Computed values

compound  case  method  remark  dissociation energy at 0 K [eV]
O atom loss from gaseous OsO2Cl2 to form OsOCl2  -  B2GP-PLYP-D3(BJ)//ωB97X-D3(BJ)  not checked against measurements  4.94
Cl atom loss from gaseous HCOCl to form HCO  -  CCSD(T)//ωB97X-D3(BJ)  not checked against measurements  3.48
gas-phase dissociation TiCp → Ti + Cp  -  B2GP-PLYP-D3(BJ)//ωB97X-D3(BJ)  not checked against measurements; a ground state's spin is unsure  3.50
gas-phase dissociation TaF5(thf) → TaF5 + THF  thf: tetrahydrofuran  r2SCAN-D4//ωB97X-D3(BJ)  not checked against measurements  1.26